DFT results

According to r²SCAN, a free-standing [010] nanowire (d = 0.79 nm) of Ru2Si in Pnma (15 atoms per unit cell, composition Ru10Si5) has a bond deficit of the ideal cut normalised to the bulk bond count (r_cut = 2.94 Å) of 33 % and a fraction of undercoordinated atoms in the ideal bulk-cut structure of 87 %.
According to r²SCAN, a free-standing [100] nanowire (d = 0.57 nm) of W2N in I4_1/amd (9 atoms per unit cell, composition W6N3) has a bond deficit of the ideal cut normalised to the bulk bond count (r_cut = 2.53 Å) of 28 % and a fraction of undercoordinated atoms in the ideal bulk-cut structure of 78 %.
According to r²SCAN, a free-standing 1.71 nm diameter [100] nanowire of NbP in I41md (48 atoms per repeat, as Nb24P24) has a bond deficit of the ideal cut normalised to the bulk bond count (r_cut = 3.06 Å) of 13 % and a fraction of undercoordinated atoms in the ideal bulk-cut structure of 42 %.